First-principles data

Br4F4KRb3 [Amm2] by SevenNet-0 (machine-learned potential) => average volume per atom 27.9 A^3/atom
AgCd2Pt [P4/mmm], in the unit cell of Mg2PtAg by PBEsol (remark: doubtful) => mean Fermi speed 7.694 10⁵ m/s
Pb4SSe2Te [P4/mmm], (001)-plane biaxial strain: +0.5% by WC (remark: doubtful: the gap is so narrow that the bands may be crossed or inverted) => calculated energy band gap 0.12 eV
Cs2F5Zn [P4/mmm], (001)-plane biaxial strain: -1% by LDA => strain-induced change in total energy 0.461 meV atom⁻¹, mean biaxial stress (tension positive) -0.436 GPa
ClINa [P1] by r²SCAN (remark: without LO-TO splitting) => highest optical phonon frequency at Γ 284 1/cm
PtTa [P4/nmm], (100)-plane biaxial strain: +1.5% by HSE06 => average DOS within approximately ±0.2 eV of the Fermi level 0.319 states/eV per atom, mean Fermi speed 7.538 10⁵ m/s, strain-induced change in total energy 5.098 meV atom⁻¹, mean biaxial stress (tension positive) 3.302 GPa
epsilon-tantalum nitride [P-62m], (0001)-plane biaxial strain: -1.6% by r²SCAN => lattice strain Δd/d_0 of the (0001) planes 0.797 %
NbSc2Zn [P4/mmm], (100)-plane biaxial strain: -2.4% by PBEsol+DMFT => max. long-lived d moment (PM state) 0.147 μ_B, largest unscreened (instantaneous) d-shell local moment 1.796 μ_B, effective mass enhancement 1.051
AuCaLiZr [F-43m] by r²SCAN => calculated energy band gap 0.00 eV
CdTe6Zn5 [P3m1] by PBEsol => average volume per atom 28.9 A^3/atom
CuGeOP [R3m] by SevenNet-0 (machine-learned potential) => Voigt–Reuss–Hill shear modulus 22.61 GPa, isotropic Young's modulus in the Voigt–Reuss–Hill (VRH) scheme 61.66 GPa, elastic constant C11 102.7 GPa, elastic constant C12 56.39 GPa, elastic constant C13 57.37 GPa, elastic constant C33 136.8 GPa
BaCa2MgO [P4/mmm] by HSE06 => average volume per atom 28.0 A^3/atom
Ir5Ta3 [Amm2] by r²SCAN => lowest ω_opt(Γ) (< 0 if imaginary) 81.27 1/cm
Hf5Hg [P4/mmm] by HSE06 => enthalpy of formation -0.04 eV per atom
Sc2GeO [P63/mmc] by HSE06 => bulk modulus B 128 GPa
BiFTe [P3m1], -0.8% uniaxial strain parallel to [11-20] by r2SCAN+D3(BJ) => calculated E_g^dir 1.476 eV